Computed values

At the r²SCAN level, AgNi4Y (space group F-43m, #216) shows an intraband plasma frequency of 3.05 eV, an rms electron group velocity at E_F of 2.45 ×10⁵ m/s, a ρ·λ of 17.0 ×10⁻¹⁶ Ω m² and a charge-current spin polarization P_j of 12 %.